| Formula | Space group | Case | Functional | Remark | Result |
|---|---|---|---|---|---|
| NbC | Fm-3m | Rh migration by the vacancy mechanism, on Nb's site, paired with a vacancy of Nb | PBEsol on r²SCAN geometries | not checked against measurements; the ideal crystal is unstable in this method; activation energies built on it missed their lab check | migration barrier in all three dimensions 4.58 eV; highest transition-state energy among the impurity hops, referenced to the ground-state impurity–vacancy complex 2.30 eV |
| IrAl | Pm-3m | vanadium diffusion via vacancies, occupying the Al lattice site, associated with a missing Al atom | r2SCAN meta-GGA | not checked against measurements; the ideal crystal is unstable in this method; activation energies built on it missed their lab check | migration barrier in all three dimensions 3.56 eV; highest transition-state energy among the impurity hops, referenced to the ground-state impurity–vacancy complex 3.56 eV |
| hafnium carbide | Fm-3m | diffusion of interstitial palladium | RPBE on r²SCAN geometries | not checked against measurements | migration barrier in all three dimensions 2.10 eV; highest saddle-point energy along the Pd diffusion path relative to bulk Pd 8.80 eV; energy of the true interstitial relative to the lowest-energy configuration, in which it occupies a host site 1.42 eV; interstitial migration energy Em along a path that never takes a substitutional site 0.68 eV |
| trimolybdenum silicide | Pm-3n | diffusion of interstitial gallium | optB86b-vdW on r²SCAN geometries | not checked against measurements | migration barrier in all three dimensions 1.15 eV; highest saddle-point energy along the Ga diffusion path relative to bulk Ga 7.11 eV |
| niobium disilicide | P6222 | manganese diffusion via vacancies, occupying the Nb lattice site, associated with a missing Nb atom | PBEsol on r²SCAN geometries | not checked against measurements; an upper bound; a lower path may be missing; activation energies built on it missed their lab check | migration barrier in all three dimensions 4.97 eV; highest transition-state energy among the impurity hops, referenced to the ground-state impurity–vacancy complex 4.52 eV |
| Ru2Al3 | I4/mmm | gold diffusion via vacancies, occupying the Ru lattice site, associated with a missing Ru atom | optB86b-vdW on r²SCAN geometries | not checked against measurements; an upper bound; activation energies built on it missed their lab check | migration barrier within the (001) plane 3.29 eV; upper bound on the 3D migration barrier 6.49 eV; highest transition-state energy among the impurity hops, referenced to the ground-state impurity–vacancy complex 2.35 eV |
| zincblende zinc sulphide | F-43m | diffusion of interstitial manganese, path: the lowest for long-range travel, charge +2 | r2SCAN meta-GGA | not checked against measurements | diffusion barrier 0.82 eV; migration volume ΔVm = ∂Em/∂P 1.7 Å3; biaxial strain sensitivity of the activation energy for migration, (001) plane, tension positive -7 meV/%; lowest (signed) strain coefficient of the migration energy among orientations, under uniaxial tension along [110] -15 meV/%; highest change in migration barrier per unit tensile strain over all orientations, uniaxial stress along [110] 8 meV/% |
| Ni2Al3 | P-3m1 | rhenium diffusion via vacancies, occupying the Al lattice site, associated with a missing Al atom | optB86b-vdW on r²SCAN geometries | not checked against measurements; activation energies built on it missed their lab check | migration barrier within the (001) plane 1.40 eV; upper bound on the 3D migration barrier 1.67 eV; highest transition-state energy among the impurity hops, referenced to the ground-state impurity–vacancy complex 1.40 eV |
| MoP | P-6m2 | Os migration by the vacancy mechanism, on P's site, paired with a vacancy of P | r2SCAN meta-GGA | not checked against measurements; an upper bound; activation energies built on it missed their lab check | migration barrier within the (001) plane 2.21 eV; upper bound on the 3D migration barrier 3.29 eV; highest transition-state energy among the impurity hops, referenced to the ground-state impurity–vacancy complex 1.83 eV |
| vacancy-mediated diffusion of substitutional S paired with a vacancy on the Ru sublattice along the Σ3 (111)[1-10] symmetric tilt boundary of CsCl-type RuAl | - | - | RPBE | not checked against measurements | [1-10] migration barrier 2.20 eV; [11-2] migration barrier 2.20 eV |
| zirconium carbide | Fm-3m | diffusion of interstitial antimony | optB86b-vdW on r²SCAN geometries | not checked against measurements | migration barrier in all three dimensions 4.53 eV; highest saddle-point energy along the Sb diffusion path relative to bulk Sb 12.76 eV; energy of the true interstitial relative to the lowest-energy configuration, in which it occupies a host site 3.13 eV; interstitial migration energy Em along a path that never takes a substitutional site 1.40 eV |
| diffusion of the pair of substitutional C and a vacancy on N sites in bulk WC-type TaN | - | - | DFT (PBEsol) | not checked against measurements | migration barrier Em 4.08 eV |
| diffusion of the interstitial O along the coincidence interface of IrAl(110) with Ta-terminated WC-type TaN(0001) | - | domain-matched at 9:16 surface unit cells, 5.9° twist, TaN carrying strains of -0.4% and -4.2% | r2SCAN meta-GGA | this method missed its lab check; an idealized interface | [001] migration barrier 2.87 eV; [1-10] migration barrier 2.87 eV; migration barrier along the easiest direction, referenced to bulk 2.61 eV; migration barrier in the easiest direction minus the bulk's, plus the segregation energy -1.00 eV |
| diffusion of the interstitial O along the coincidence interface of C54 TiSi2(001) with two sheets of graphene | - | matched at 1:4 surface cells, rotated by 0.1°, graphene strained by -2.8% and -3.4%, with a the shortest axis and c the longest | r²SCAN+rVV10 | the same calculation in r2SCAN missed its lab check; an idealized interface | [110] migration barrier 1.58 eV; migration energy in the plane, orthogonal to [110] 1.52 eV; migration barrier along the easiest direction, referenced to bulk 1.05 eV; migration barrier in the easiest direction minus the bulk's, plus the segregation energy -1.74 eV |
| diniobium nitride | P-31m | diffusion of interstitial indium | PBEsol on r²SCAN geometries | not checked against measurements; a lower, disordered structure isn't counted | migration barrier within the (001) plane 0.53 eV; migration barrier in all three dimensions 2.06 eV; highest saddle-point energy along the In diffusion path relative to bulk In 9.17 eV; energy of the true interstitial relative to the lowest-energy configuration, in which it occupies a host site 0.00 eV; interstitial migration energy Em along a path that never takes a substitutional site 0.53 eV |
| Si2N2O | Cmc21 | Pd migration by the interstitial mechanism, path: the lowest for long-range travel along one line, charge +1 | HSE06 hybrid DFT | not checked against measurements | diffusion barrier 0.29 eV |